Calculated properties

formula & space group & method & remark & result & measured \\
\hline
WO3 & P63cm & r²SCAN & - & elastic bulk modulus 132 GPa & WO3 (P21/c): bulk modulus 27 GPa \\
β-BBO (BaB2O4) & - & r²SCAN & signs depend on the cell's orientation & e15 coefficient 0.05 C/m²; e22 coefficient -0.05 C/m²; e31 coefficient 0.12 C/m²; e33 coefficient -0.12 C/m² & - \\